NbC (niobium carbide) (space group No. 225), F bound to the C vacancy, F next to 6 Nb and 12 C / r²SCAN / shortest F-Nb distance 2.47 Å / shortest F-C distance 3.17 Å / distance of F from the nearest ideal C site (a vacated one) 0.00 Å